compound & space group & method & remark & result \\
\hline
Sc(cyclo[CCHCHCHCH])Cp2 adsorbed on Al/Sc-terminated Al3Sc(111) & - & optB88-vdW//rev-vdW-DF2 & the same calculation in rev-vdW-DF2 missed its lab check; the surface itself rearranges & energy of formation from Sc(s), CH$_4$(g) and H$_2$(g) 12.49 eV \\
IrSn2 & Fm-3m & r2SCAN + Boltzmann transport with electron-phonon scattering & this method missed its lab check & ρ$_{ph}$(295 K) 14.8 μΩ cm; λ$_{mfp}$ at 295 K, from ρλ/ρ$_e$-ph 8.10 nm \\